First-principles data

Ti2Co12P7 [P-6]
functional: r2SCAN
magnetization M: 0.35 Bohr magnetons per atom

TlBiS2 [P21/c]
functional: HSE06
magnetization M: 0.00 Bohr magnetons per atom